compound	symmetry	case	method	remark	density of states N(E) averaged over approximately EF ± 0.2 eV [states/eV per atom]
Mg1 Rh3 Y2	#164	(10-10)-oriented surface, thickness t = 12.1 Å	r2SCAN+SOC	doubtful	0.359
La1 N1 Rh1 Si1	#129	-	HSE06	-	0.257
SrPdIn	Pnma	(001) surface, 4.2 Å film	r²SCAN	doubtful	0.620
Au3 Sn4	#12	-	HSEsol	-	0.330
Au4 In2 Sb1 Sn1	#139	-	r²SCAN	doubtful	0.306
tantalum ditelluride	#160	sheet, 1L	HSE06+D3(BJ)	-	0.752
Mg1 N1 Y3	-	(10-10) film, thickness ≈ 8 Å, indexed as {211} in the underlying cubic cell, Sc substituted for the outermost Y	r²SCAN	-	0.859
C2 Hf1 Ta1	#129	-	r²SCAN	-	0.254